According to DFT (r2SCAN), CsMo2F7 (space group P4/mmm) has a theoretical E_gap of 2.52 eV.
At the DFT (r2SCAN) level, Fe2IrSi (space group R-3m) shows a magnetization M of 1.33 Bohr magnetons per atom.
According to DFT (r2SCAN), CuZnAlS3 (space group C2221) has a magnetization M of 0.00 Bohr magnetons per atom.
According to DFT (r2SCAN), CaGa3N3 (space group R3m) has a magnetization M of 0.00 Bohr magnetons per atom.